{"formula": "Cd7S5Se2", "sg": "R3m", "case": "-4.5% biaxial strain in the (0001) plane", "xc": "GGA-PBE", "volume [Å³/atom]": 25.7}